| Compound | Symmetry | System | Theory | Relative change in the (11-20) interplanar spacing [%] |
|---|---|---|---|---|
| 15R-SiC | R3m | +0.8% biaxial strain in the (11-20) plane | HSE06 hybrid DFT | -0.248 |
| trigonal Nb2CuCS2 | P3m1, no. 156 | -0.5% (11-20) biaxial strain | r2SCAN meta-GGA | 0.394 |
| rhombohedral Mg2In3GaO8 | R-3m, no. 166 | -1.2% (11-20) biaxial strain | r2SCAN meta-GGA | 1.017 |
| trigonal InAl3N2As2 | P3m1, no. 156 | +0.5% (11-20) biaxial strain | DFT (PBEsol) | -0.463 |
| trigonal BaMgCu2P2 | P-3m1, no. 164 | +1% (11-20) biaxial strain | r2SCAN meta-GGA | -0.525 |
| trigonal Pt7Ni2 | P-31m, no. 162 | +2.4% (11-20) biaxial strain | r2SCAN meta-GGA | -2.156 |
| NiAs-type IrSn | P63/mmc | +1% biaxial strain in the (11-20) plane | r2SCAN meta-GGA | -1.333 |
| cinnabar (HgS) | P3221 | -0.8% biaxial strain in the (11-20) plane | r2SCAN+D3(BJ) | 0.552 |